Calculated properties

We ran r²SCAN on the (001) surface of wilkmanite (Ni3Se4) (C2/m) (15.8 Å film) and found that its work function is 5.39 eV.

When a (010)-oriented surface of InGa₃P₂As₂ (Cm) (8.0 Å film) is calculated with PBEsol, the electron affinity is 4.07 eV.